{"formula": "SnGe2O6", "sg": "C2", "xc": "DFT-PBE", "mean distance from Sn to its 4 nearest neighbours [Å]": 1.967, "mean distance from Ge to its 4 nearest neighbours [Å]": 1.772}
{"formula": "MgZnSe2(11-20) slab", "sg": "P3m1", "case": "8.3 Å film", "xc": "revPBE+D3", "calculated band gap [eV]": 2.4}
{"formula": "CuZnSSe(11-20) slab", "sg": "P3m1", "case": "7.6 Å film", "xc": "DFT-PBEsol", "remark": "doubtful: it includes the strain energy of another functional's geometry", "surface energy [J/m²]": 0.5}
{"formula": "PtPdGeSi", "sg": "Pmc21", "case": "(010) surface, 12.3 Å film", "xc": "MACE-MPA-0 (machine-learned potential)", "surface energy [J/m²]": 1.5}
{"formula": "AgGaSeTe", "sg": "P3m1", "xc": "PBE+D3(BJ)", "density of states within about 0.2 eV of the Fermi level [states/eV per atom]": 0.361, "mean Fermi velocity [10⁵ m/s]": 6.362}
{"formula": "Mg2ZnSi3N6", "sg": "Cm", "case": "(010) surface, 9.2 Å film", "xc": "PW91", "ionization energy [eV]": 4.8}
{"formula": "wurtzite ZnS", "sg": "P63mc", "case": "(11-20) surface, 5.8 Å film", "xc": "DFT-PBE", "ionization energy [eV]": 6.2, "expt.": "ZnS (phase not stated): ionisation energy = 7.5 eV (photothreshold)"}
{"formula": "Ta2NbRu3(110) slab", "sg": "P4/mmm", "case": "6.5 Å film", "xc": "PW91", "remark": "doubtful: it includes the strain energy of another functional's geometry", "surface energy [J/m²]": 2.4}
{"formula": "HgZnSe2", "sg": "P3m1", "case": "(11-20) surface, 6.3 Å film", "xc": "DFT (LDA)", "electron affinity [eV]": 4.6}
{"formula": "Zr2Sn2S5Se3", "sg": "Cm", "case": "neutral selenium-on-tin antisite defect (Se_Sn) (next to 4 S and 2 Se), 24-atom cell, from the pure elements", "xc": "DFT-PBEsol", "formation energy [eV]": 1.6}
{"formula": "WMoN2", "sg": "P3m1", "case": "(11-20) surface, 7.3 Å film", "xc": "DFT-r2SCAN", "calculated band gap [eV]": 0.0}
{"formula": "zinc-blende cadmium selenide", "case": "manganese substitutional on cadmium (Mn_Cd), 1 in 16", "xc": "DFT-PBEsol", "remark": "doubtful", "net spin moment of the cell [μB]": 5.002}
{"formula": "In5GaAl2Sb8", "sg": "Imm2", "xc": "DFT (LDA)", "volume [Å³ per atom]": 32}
{"formula": "LiMg2Pt(110) slab", "sg": "Fm-3m", "case": "6.8 Å film", "xc": "DFT-PBEsol", "mean distance to the nearest neighbour [Å]": 2.689, "distance between the film's outermost nuclei [Å]": 4.698, "shortest distance between two atoms [Å]": 2.622}
{"formula": "InGa4AlSb6", "sg": "P3m1", "case": "neutral gallium monovacancy (V_Ga) (site 1 of 4), 36-atom cell", "xc": "DFT-PBE", "mean outward shift of the defect site's first shell of neighbours [Å]": -0.298, "largest shift of a host atom [Å]": 0.348}
{"formula": "molybdenum monoarsenide", "sg": "P63/mmc", "case": "neutral arsenic self-interstitial (As_i), 32-atom cell", "xc": "DFT-PBEsol", "largest shift of a host atom [Å]": 0.769}